DFT results

silver atom replacing rhodium at the Σ3 [1-10](112) symmetric tilt grain boundary in RhAl of CsCl type (solute swapped for a Rh atom 1.4 Å from the plane of the boundary, one per 0.87 nm² of boundary area) was studied in r2SCAN meta-GGA (remark: not checked against measurements), where its E_seg vs. substitutional solute in bulk RhAl (E_seg < 0: segregation favored) equals -1.00 eV.